Simulation summary

When the palladium nickel germanide PdNiGe2 [Pmc21] (-2.25% uniaxial strain along [010]) is calculated with LDA, the atomic volume is 14.1 Å³/atom.